Simulation summary

[r2SCAN] huntite-type neodymium aluminum borate: percent change of axes for 1 percent of volume (a) = 0.22, percent change of axes for 1 percent of volume (c) = 0.56
[r2SCAN] Cu2O2SSeY2 (P4mm, no. 99): highest phonon frequency = 612 cm-1, highest longitudinal phonon frequency at gamma = 590 cm-1, mean phonon frequency = 224 cm-1, Debye temperature of the mean phonon frequency = 429 K, widest phonon gap = 60 cm-1, zero point energy = 41.6 meV/atom